First-principles data

a 5-atom Au cluster on Si(111), with one CH3 on each top Si atom, lowest form found, unreacted with the surface
functional: DFT (PBEsol)
remark: the same calculation in r2SCAN+rVV10 missed its lab check; may include a change of the surface itself; an atom lies within the surface; includes the cost of raising sunken adatoms to the surface; the intact adatom is only metastable; a larger cell may hold a lower, longer shape; rests on an intact structure that is metastable against reacting with the surface
island binding energy per atom with respect to well-separated adatoms (> 0 if bound): 0.84 eV
ΔE for detaching one adatom to infinite separation on the surface: 0.99 eV

supported Mg_2 cluster on the θ-TaN(0001) surface with a complete NH layer in the next N positions, lowest-energy structure found, unreacted with the surface
functional: r2SCAN+rVV10
remark: this method missed its lab check; the program warned about an electronic state; the slab's magnetism may be an artefact; an idealized termination
island binding energy per atom with respect to well-separated adatoms (> 0 if bound): -0.05 eV
ΔE for detaching one adatom to infinite separation on the surface: -0.09 eV
formation energy per atom relative to the bulk metal: -0.14 eV
E_b/n relative to isolated gas-phase atoms (positive = bound): 1.95 eV

cluster of 6 Ag atoms on α-cristobalite SiO2(101) terminated by 2.4 OSi(CH3)3 and 2.4 OH groups per square nanometer, lowest-energy structure found, unreacted with the surface
functional: r2SCAN+rVV10
remark: this method missed its lab check; an atom lies within the surface; may include a change of the surface itself; includes the cost of raising sunken adatoms to the surface
island binding energy per atom with respect to well-separated adatoms (> 0 if bound): 1.37 eV

Mg_6 cluster on an h-BN monolayer, lowest-energy structure found, unreacted with the surface
functional: DFT (PBEsol)
remark: the same calculation in r2SCAN+rVV10 missed its lab check; a larger cell may hold a lower, longer shape
island binding energy per atom with respect to well-separated adatoms (> 0 if bound): 0.47 eV
ΔE for detaching one adatom to infinite separation on the surface: 0.59 eV
formation energy per atom relative to the bulk metal: 1.18 eV
E_b/n relative to isolated gas-phase atoms (positive = bound): 0.53 eV
reaction energy for dissociation into adsorbed fragments of 4 and 2 atoms: 0.90 eV
reaction energy for dissociation into adsorbed fragments of 3 and 3 atoms: 1.41 eV